Calculated properties

Compound; Symmetry; System; Functional; Remark; Result
zincblende SiGe; F4̄3m; gallium–oxygen complex (Ga_Si–Oᵢ), an ordered alloy, charge -1, Cs symmetry, local vibrational mode: the 3rd highest of 3, in a phonon gap; RPBE at r²SCAN's lattice; its lab check passed, but had no case like this; vibrational wavenumber in the harmonic approximation using a cell with 64 sites and a single k point 251 1/cm
activated complex for fluorine diffusion into the silicon-terminated (011) face of IrSi; -; axes b < a < c, 1.3 F atoms/nm², between its most stable site up to 2.15 Å deep and that 2.15 to 4.3 Å deep; rev-vdW-DF2; a whole plane shifted sideways, so it may depend on the slab's size; "maximum host-atom displacement Δr_max 0.73 angstrom; deformation energy E_def of the host lattice 2.87 eV"